Calculated properties

## Sc₂Se₃ (001) surface (Fddd), 5.7 Å film
r2SCAN results
VBM depth below vacuum: 5.40 eV